DFT results

Compound	Space group	System	Theory	Remark	Result
tetragonal (P42/nmc) HfO2 with Ca on 3.12% of the cation sites and compensating vacancies on 1.56% of the O sites	-	clamped to the polar phase's (111) plane at -3% biaxial strain, in its own lowest orientation, one quasi-random Hf31CaO63 cell	DFT-PBEsol	not checked against measurements; the tetragonal cell is distorted, and is tetragonal only on average	direction-averaged optical permittivity 4.92
Al2O3 (amorphous, 7.2 surface OH per nm²)	-	C atom (bonded to 3 H and Si; C-Si 1.85 Å) of intact adsorbed trimethyl(pyrrolidino)silane, surface coverage 0.90 nm⁻²	HSE06 ΔSCF on r2SCAN+rVV10 geometries	its lab check passed, but had no case like this; one small patch, and a learned potential made the glass; the surface is metastable, as it has a lower form; a bond of the surface opens	C 1s binding energy (referenced to the vacuum level of the adsorbate-free surface, calibrated to one measured line) 289.46 eV
3C-silicon carbide	F-43m, No. 216	point defect Pb_C, charge q = 0, n_def = 1×10²⁰ cm⁻³	r2SCAN + T-matrix and Boltzmann transport	this method missed its lab check	average phonon-defect relaxation rate 1/τ at 2 THz, force-constant change only 0.10 ns⁻¹; average phonon-defect relaxation rate 1/τ at 3 THz, force-constant change only 0.58 ns⁻¹; average phonon-defect relaxation rate 1/τ at 4 THz, force-constant change only 2.3 ns⁻¹; average phonon-defect relaxation rate 1/τ at 6 THz, force-constant change only 25 ns⁻¹; average phonon-defect relaxation rate 1/τ at 8 THz, force-constant change only 200 ns⁻¹; average phonon-defect relaxation rate 1/τ at 12 THz, force-constant change only 110 ns⁻¹
P on the Sc sublattice at the Σ5 (310)[001] symmetric tilt GB of Cu3Au-type Al3Sc	-	on the most open Sc site of the GB, 1 solute/1.06 nm²	DFT (r2SCAN)	not checked against measurements; the solute relaxes over 1 Å off that site	solute segregation energy, referenced to a substitutional site in bulk Al3Sc (negative values favour segregation) -0.83 eV